We ran r2SCAN+rVV10 on P21/c HfO2 with 6.25% of the cations replaced by Y and 3.12% by Mo (stress-free, Hf29Y2MoO64 SQS supercell, one configuration) and found that its Bader charge of Y (average) is 2.23 e, its Bader charge of Hf (average) is 2.72 e, its Bader charge of Mo (average) is 2.85 e and its Bader charge of O (average) is -1.35 e.

We ran r2SCAN+rVV10 on Y- and P-codoped o-Hf0.5Zr0.5O2 (Pca2₁), Y at 6.25% and P at 6.25% of the cation sublattice (stress-free, Hf14Zr14Y2P2O64 SQS supercell, one configuration) and found that its Bader charge of Y (average) is 2.25 e, its Bader charge of Hf (average) is 2.73 e, its Bader charge of Zr (average) is 2.69 e, its Bader charge of P (average) is 3.84 e and its Bader charge of O (average) is -1.37 e.